DFT results

Compound & Symmetry & Functional & Result \\
\hline
IrCo7 & Fm-3m & rMS-RPBEl & magnetic moment 1.71 Bohr magnetons per atom \\
Cu2P & Fm-3m & HISS & density of states N(E) averaged over approximately EF ± 0.4 eV 0.315 states/eV per atom \\